Calculated properties

Q: What does DFT-r2SCAN give for hexagonal Zr$_{3}$Ti$_{2}$Al$_{3}$ (P6$_{3}$/mcm)?
A: The nearest-neighbour Ti–Ti distance is 2.71 angstrom, the closest Ti–Al contact distance is 2.81 angstrom and the closest Zr–Al contact distance is 2.85 angstrom.

Q: What does r2SCAN+rVV10 give for monoclinic Na$_{2}$YSbSe$_{4}$ (P2/m)?
A: The mean atoms-in-molecules (AIM) charge on Na is 0.86 e, the mean atoms-in-molecules (AIM) charge on Y is 1.96 e, the mean atoms-in-molecules (AIM) charge on Sb is 1.10 e and the mean atoms-in-molecules (AIM) charge on Se is -1.19 e.

Task: estimate the DFT-r2SCAN result for La6Ga2Si (Immm).
Answer: La 5d projected DOS at the Fermi level (states/eV per La atom) 0.98, La 4f projected DOS at the Fermi level (states/eV per La atom) 0.092, Ga 4s projected DOS at the Fermi level (states/eV per Ga atom) 0.010, Ga 4p projected DOS at the Fermi level (states/eV per Ga atom) 0.37 and Si 3p projected DOS at the Fermi level (states/eV per Si atom) 0.19

Q: What does r2SCAN+rVV10 give for triclinic Hg(HF)$_{2}$(AsF$_{6}$)$_{2}$ (P$\bar{1}$)?
A: The mean atoms-in-molecules (AIM) charge on Hg is 1.46 e, the mean atoms-in-molecules (AIM) charge on As is 3.26 e, the mean atoms-in-molecules (AIM) charge on H is 0.77 e and the mean atoms-in-molecules (AIM) charge on F is -0.68 e.

Q: What does DFT-r2SCAN give for cubic CoRhGaAl (F$\bar{4}$3m)?
A: The absorption cross section per particle volume (C$_{abs}$/V) for a small sphere immersed in water, 400 to 700 nm is 19 μm²/μm³ and the absorption cross section per particle volume (C$_{abs}$/V) for a small sphere immersed in water, 700 to 1350 nm is 5.8 μm²/μm³.

Q: What does r2SCAN+rVV10 give for triclinic P$_{5}$N$_{5}$Br$_{10}$ (P$\bar{1}$)?
A: The closest P–N contact distance is 1.57 angstrom and the closest P–Br contact distance is 2.17 angstrom.

Q: What does r2SCAN+U give for Mn2FeAlO6 (P1)?
A: The electron density-of-states effective mass is 1.9 mₑ, the effective density of states in the conduction band at 300 K is 6.4e+19 cm⁻³, the CB1–CB2 separation within the CBM spin channel is 0.68 eV, the absolute energy difference between the majority- and minority-spin conduction band edges is 2.32 eV, the effective hole mass is 2.1 mₑ and the hole density-of-states effective mass is 3.0 mₑ.

Task: estimate the r2SCAN+rVV10 result for triclinic C$_{13}$H$_{16}$N$_{2}$O$_{5}$ (P$\bar{1}$).
Answer: avg. Bader vol. (C) 8.7 Å^3, avg. Bader vol. (H) 6.0 Å^3, avg. Bader vol. (O) 16.0 Å^3 and avg. Bader vol. (N) 9.6 Å^3

Q: What does DFT-r2SCAN give for cubic CrRh$_{3}$Se$_{4}$ (P$\bar{4}$3m) (remark: With all its spins parallel, the crystal lies 3.5 meV per spin above this order in r2SCAN, which is far more than in the model. So its spins don't follow the model, and none of these values can be relied on)?
A: The Curie-Weiss temperature θ$_{CW}$ is 293 K.

Q: What does DFT-r2SCAN give for Ag2Zn2Mo3O12 (P1)?
A: The heat of formation is -1.73 eV/atom.

Task: estimate the DFT-r2SCAN result for α-Cu2P2O7 (C2/c).
Answer: largest sphere-integrated spin magnetisation 0.72 μ_B and altermagnetic stabilisation energy, min E$_{other}$ − min E$_{AM}$ -12 meV per magnetic atom

Task: estimate the DFT-r2SCAN result for orthorhombic YAgSnSe$_{3}$ (Cmcm).
Answer: heat of formation -1.02 eV/atom

Q: What does DFT-r2SCAN give for cubic Y$_{4}$GeAs$_{3}$ (Pm$\bar{3}$m)?
A: The g(E$_{F}$) is 0.27 per eV per atom.

Q: What does r2SCAN+rVV10 give for Sn2TeSe6 (C2/m)?
A: The C$_{44}$ is 18.2 GPa, the C$_{55}$ is 24.7 GPa, the C$_{66}$ is 23.0 GPa, the C$_{15}$ is 11.8 GPa, the C$_{25}$ is 7.8 GPa and the C$_{35}$ is 19.9 GPa.

Q: What does DFT-r2SCAN give for monoclinic KEuPdO$_{3}$ (C2/m)?
A: The b-axis electron effective mass is 8.4 mₑ and the electron effective mass along a direction 2° from [100] is 14 mₑ.

Task: estimate the r2SCAN+rVV10 result for monoclinic GaSe (C2/m).
Answer: Ga 4s orbital occupancy per atom 1.1, occupied Ga 4s band center relative to the valence band maximum -6.43 eV, Ga 4p orbital occupancy per atom 1.8, Se 4p orbital occupancy per atom 4.4 and occupied Se 4p band center relative to the valence band maximum -2.94 eV